[DFT (r2SCAN)] hexagonal iron platinum oxide FePt3O8 (space group P6_3mc, no. 186): plasma frequency = 0.59 eV, rms band velocity at the Fermi level = 1.06 ×10⁵ m/s, product of resistivity and mean free path = 156 ×10⁻¹⁶ Ω m², plasma frequency along the direction where it is lowest = 0.52 eV, maximum plasma frequency = 0.63 eV, resistivity × MFP along the best axis = 139 ×10⁻¹⁶ Ω m²
[hybrid DFT (HSE06)] rhombohedral barium actinium niobium oxide Ba2AcNbO6 (space group R-3, no. 148): theoretical lowest direct bandgap = 4.85 eV, theoretical Eg (with SOC) = 4.61 eV, theoretical lowest direct energy gap with spin–orbit effects = 4.65 eV
[DFT (r2SCAN)] BaCuAl (space group P213): reflectance at 450 nm = 52 %, reflectance at 550 nm = 60 %, reflectance at 633 nm = 60 %, reflectance at 650 nm = 61 %
[DFT (r2SCAN)] tetragonal barium palladium indium antimonide Ba2Pd4In3Sb (space group P-4m2, no. 115): bulk resistivity times mean free path along the axis where the product is largest = 60.1 ×10⁻¹⁶ Ω m²
[DFT (r2SCAN)] Sr2MnNi3As4 (space group P-4m2): partial DOS of Sr 4d states at EF per eV and Sr atom = 0.15, partial DOS of Mn 3d states at EF per eV and Mn atom = 0.25, partial DOS of Ni 3d states at EF per eV and Ni atom = 0.53, partial DOS of As 4s states at EF per eV and As atom = 0.026, partial DOS of As 4p states at EF per eV and As atom = 0.25
[DFT (r2SCAN)] orthorhombic Ni-Ir-Sn compound Ni14IrSn (space group Amm2, no. 38): number of electrons in occupied 5p states per Sn atom = 3.0, occupied Sn 5p band center relative to the Fermi level = -5.10 eV
[DFT (r2SCAN)] orthorhombic Sc-Mg-Pd compound Sc6MgPd5 (space group Immm, no. 71): real part of the relative permittivity at 633 nm = -4.0, dielectric loss factor ε″ at 633 nm wavelength = 7.5
[DFT (r2SCAN)] monoclinic Sr-Zn-Ga compound Sr3Zn8Ga3 (space group C2/m, no. 12): average Bader volume of Sr = 18.4 Å3, average Bader volume of Zn = 19.4 Å3, average Bader volume of Ga = 23.0 Å3
[DFT (r2SCAN)] tetragonal magnesium iridium aluminum silicide Mg2Ir5AlSi2 (space group P4/mbm, no. 127): partial DOS of Ir 5d states at EF per eV and Ir atom = 0.38, partial DOS of Al 3p states at EF per eV and Al atom = 0.19, partial DOS of Si 3p states at EF per eV and Si atom = 0.11
[DFT (r2SCAN)] orthorhombic Mn-Rh-Pt compound Mn2Rh3Pt3 (space group Pmmm, no. 47): bulk resistivity times mean free path along the axis where the product is largest = 11.8 ×10⁻¹⁶ Ω m²
[DFT (r2SCAN)] orthorhombic Pd-In-Ga compound PdInGa (space group Pnma, no. 62): σ_abs/V for a small spherical nanoparticle in water at λ = 400–700 nm = 14 μm²/μm³, σ_abs/V for a small spherical nanoparticle in water at λ = 700–1350 nm = 3.5 μm²/μm³
[DFT (r2SCAN)] monoclinic Ca-In-Ga compound CaInGa (space group C2/m, no. 12): bulk resistivity times mean free path along the axis where the product is largest = 34.2 ×10⁻¹⁶ Ω m²
[DFT (r2SCAN)] orthorhombic yttrium nickel silicide Y3Ni4Si4 (space group Immm, no. 71): reflectance at 450 nm = 34 %, reflectance at 550 nm = 48 %, reflectance at 633 nm = 52 %, reflectance at 650 nm = 52 %
[DFT (r2SCAN)] orthorhombic Ca-Ni-In compound Ca2Ni2In (space group Cmmm, no. 65): width of the photon-energy range with hyperbolic dispersion = 0.00 eV, interband ε2 averaged over 800–2500 nm = 27
[DFT (r2SCAN)] hexagonal La-Rh-Ga-Sn compound La3RhGa3Sn2 (space group P-62m, no. 189): reflection dip wavelength λ_dip = 550 nm, reflectance R(λ_dip) = 48 %
[hybrid DFT (HSE06)] monoclinic Cl2PaTe2 (space group C2/m, no. 12): magnitude of the largest Pa magnetic moment within atomic spheres = 0.91 μ_B
[r2SCAN+rVV10] monoclinic potassium sodium neptunium selenide KNaNpSe3 (space group P2_1/m, no. 11): net magnetization = 0.0 μ_B/atom
[DFT (r2SCAN)] tetragonal AsSeZr (space group P4/nmm, no. 129): unscreened intraband plasma energy = 4.80 eV, minimum unscreened plasma energy over polarizations = 1.25 eV, lowest volume plasmon energy Ep = 19.23 eV, solar energy absorption of an opaque layer = 51 %, fraction of daylight transmitted by a 10-nm-thick film = 34 %, width of the photon-energy range with hyperbolic dispersion = 0.55 eV
[DFT (r2SCAN)] hexagonal AuIrRhZn3Zr3 (space group P-6, no. 174): minimum gold–zinc bond distance d_min = 2.61 angstrom, minimum rhodium–zinc bond distance d_min = 2.67 angstrom, minimum iridium–zinc bond distance d_min = 2.68 angstrom, minimum zirconium–iridium bond distance d_min = 2.78 angstrom
[r2SCAN+rVV10] monoclinic HgI2N2 (space group C2/m, no. 12): number of electrons in occupied 5d states per Hg atom = 10, barycentre of the filled part of the Hg 5d band referenced to the valence band edge Ev = -6.19 eV, number of electrons in occupied 2p states per N atom = 3.0, barycentre of the filled part of the N 2p band referenced to the valence band edge Ev = -5.64 eV, number of electrons in occupied 5p states per I atom = 5.4, barycentre of the filled part of the I 5p band referenced to the valence band edge Ev = -1.62 eV
[DFT (r2SCAN)] monoclinic Ti-W compound Ti4W (space group P2_1/m, no. 11): enthalpy of formation = 0.1 eV per atom
[r2SCAN+rVV10] tetragonal calcium manganese antimonide CaMnSb2 (space group P4/nmm, no. 129): theoretical energy gap = 0.0 eV
[r2SCAN+rVV10] AsTeSe3 (space group P21/m): elastic stiffness C44 = 19.5 GPa, elastic stiffness C55 = 4.9 GPa, elastic stiffness C66 = 12.6 GPa, elastic stiffness C15 = -0.6 GPa, elastic stiffness C25 = 1.4 GPa, elastic stiffness C35 = 0.4 GPa
[DFT (r2SCAN)] orthorhombic Ni-Ir-Ga compound NiIr3Ga3 (space group Cmmm, no. 65): unsigned on-site spin magnetic moment (Ni, w/ SOC) = 0.58 μ_B, net μ_spin (SOC) = 0.80 μB per formula unit
[DFT (r2SCAN)] tetragonal Zr-Rh-Zn compound Zr5Rh4Zn (space group P4/mmm, no. 123): bulk modulus = 159 GPa
[DFT (r2SCAN)] tetragonal Ba-Zn-Ga-Al compound Ba2ZnGa3Al4 (space group P-4m2, no. 115): real part of the relative permittivity at 633 nm = 7.1, dielectric loss factor ε″ at 633 nm wavelength = 29
[r2SCAN+rVV10] triclinic rubidium sodium neptunium bromide RbNaNp2Br8 (space group P-1, no. 2): net magnetization = 0.7 μ_B/atom
[r2SCAN+rVV10] AgTeSe3 (space group C2/m): real part of the relative permittivity at 633 nm = 11, dielectric loss factor ε″ at 633 nm wavelength = 5.2
[r2SCAN+rVV10] triclinic C3H6Cl9N7OP6 (space group P-1, no. 2): average Bader volume of C = 8.0 Å3, average Bader volume of H = 6.1 Å3, average Bader volume of P = 4.3 Å3, average Bader volume of O = 14.5 Å3, average Bader volume of N = 17.8 Å3, average Bader volume of Cl = 32.1 Å3
[r2SCAN+U+rVV10] trigonal protactinium titanium iodide PaTiI6 (space group P-31m, no. 162): enthalpy of formation = -1.1 eV per atom
[r2SCAN+U] rhombohedral manganese tin oxide Mn15SnO24 (space group R-3, no. 148): enthalpy of formation = -2.0 eV per atom
[DFT (r2SCAN)] tetragonal Mg-Ag-Ga compound Mg3Ag7Ga2 (space group I4/mmm, no. 139): Fermi-level density of states = 0.27 per eV per atom